LaSc3Co4Te4 (space group P-43m, #215) by PBE (remark: doubtful) → harmonic mean of the directional hole effective masses 0.357 m₀
TaNbN2(100) (space group Imm2, #44), 8.7-Å-thick slab by LDA (remark: doubtful: it includes the strain energy of another functional's geometry) → surface energy σ 3.9 J/m²